{"formula": "quartz (SiO2)", "sg": "P3221, No. 154", "case": "copper interstitial complexed with aluminum incorporated on the silicon sublattice, charge +1, spin 1/2, about C1 symmetry, nucleus: Cu with 3 O at 1.86 to 1.99 Å, part of the defect and with the most spin", "xc": "HSE06", "remark": "transition-metal guests' couplings missed their lab check; much of the isotropic part may be the PAW potential's error; the orbital term is left out, and may be large", "⁶³Cu HFC principal component of least magnitude [MHz]": -12.2, "principal value of A(⁶³Cu) with the second-largest magnitude [MHz]": 421, "⁶³Cu principal hyperfine coupling constant (largest in magnitude) [MHz]": -592, "core-electron part A1c of the ⁶³Cu contact hyperfine coupling [MHz]": -230}